compound & symmetry & theory & result \\
\hline
ThP2Se6 & P42/m & r2SCAN+D4 & density ρ 4.84 g/cm^3; signed distance to the hull of all other phases (positive above) -43 meV per atom \\
Pb2LuTaO6 & I4 & r2SCAN+rVV10 & theoretical energy gap 2.9 eV \\